ZnHfN₂ (#122)
functional: DFT (PBEsol)
B_0: 153 GPa

molybdenum digermanide (#180)
functional: DFT (PBEsol)
remark: without LO-TO splitting
highest optical phonon frequency at Γ: 252 1/cm